Calculated properties

Within DFT (r2SCAN), Ga2Mg4Sr (space group Cmmm) is found to have a density of electronic states g(E) within roughly 0.2 eV on either side of the Fermi level of 0.391 states/eV per atom. The (110) surface plane of AlAuTi (space group I4mm) (10.4-Å-thick slab) was studied in r2SCAN+rVV10, where its density of electronic states g(E) within roughly 0.2 eV on either side of the Fermi level equals 0.721 states/eV per atom. A (001) slab of Bi4Pt2Rh (ca. 12 Å thick, in the ordered crystal's own setting, outermost Bi sites occupied by Sn) was studied in DFT (r2SCAN), where its density of electronic states g(E) within roughly 0.2 eV on either side of the Fermi level equals 0.518 states/eV per atom. The (100) surface plane of MoTa (space group C2/m) (7.9-Å-thick slab) was studied in DFT-LDA (remark: doubtful), where its density of electronic states g(E) within roughly 0.2 eV on either side of the Fermi level equals 0.758 states/eV per atom. The (11-20) surface plane of BiSnPt2 (space group P-6m2) (4.2-Å-thick slab) was studied in AM05 (remark: doubtful), where its density of electronic states g(E) within roughly 0.2 eV on either side of the Fermi level equals 0.321 states/eV per atom. Within MGGAC, the (110) surface plane of ZnAu2Y3 (space group P4/mmm) (12.6-Å-thick slab) is found to have a density of electronic states g(E) within roughly 0.2 eV on either side of the Fermi level of 0.725 states/eV per atom. V2Mo5 (space group C2/m) was studied in DFT-LDA, where its density of electronic states g(E) within roughly 0.2 eV on either side of the Fermi level equals 0.575 states/eV per atom. The (100) surface of AgCu9 (space group Cmmm) (3.6 Å film) was studied in hybrid DFT (HSE06) (remark: doubtful: the k-mesh, or the interpolation on it, may be too coarse), where its density of electronic states g(E) within roughly 0.2 eV on either side of the Fermi level equals 0.329 states/eV per atom. The (001) surface of Mn2Zn5 (space group C2/c) (10.2 Å film) was studied in r2SCAN+rVV10 (remark: not the ground state), where its density of electronic states g(E) within roughly 0.2 eV on either side of the Fermi level equals 0.447 states/eV per atom, its near-EF spin polarization equals -33.93 % and its largest local spin magnetic moment μ_spin equals 4.306 μ_B. Within HISS, a (110) slab of ordered Hf0.5Zr0.5Ag (approximately 7 Å thick) is found to have a density of electronic states g(E) within roughly 0.2 eV on either side of the Fermi level of 0.633 states/eV per atom. Within DFT-LDA, the (100) surface of Mg4Y3Cu2 (space group C2/m) (7.7 Å film) (remark: doubtful) is found to have a density of electronic states g(E) within roughly 0.2 eV on either side of the Fermi level of 1.010 states/eV per atom. Within DFT-LDA, a (100) slab of Zn2Ag2La (ca. 8 Å thick, in the ordered crystal's own setting, outermost Ag sites occupied by Hg) (remark: doubtful) is found to have a density of electronic states g(E) within roughly 0.2 eV on either side of the Fermi level of 0.650 states/eV per atom. Within r2SCAN+D3(BJ), the (010) surface plane of V5TaC6 (space group C2/m) (4.4-Å-thick slab) is found to have a density of electronic states g(E) within roughly 0.2 eV on either side of the Fermi level of 0.637 states/eV per atom. The (10-10) surface plane of CoIr (space group P-3m1) (6.9-Å-thick slab) was studied in DFT (PBEsol), where its density of electronic states g(E) within roughly 0.2 eV on either side of the Fermi level equals 1.323 states/eV per atom, its near-EF spin polarization equals -23.19 % and its largest local spin magnetic moment μ_spin equals 1.835 μ_B. The (101) surface plane of Al4Ta2Zr (space group I4/mmm) (4.2-Å-thick slab) was studied in DFT (r2SCAN), where its density of electronic states g(E) within roughly 0.2 eV on either side of the Fermi level equals 0.805 states/eV per atom. The (100) surface plane of Pd4PtNb (space group Cmmm) (3.9-Å-thick slab) was studied in DFT (r2SCAN), where its density of electronic states g(E) within roughly 0.2 eV on either side of the Fermi level equals 0.952 states/eV per atom.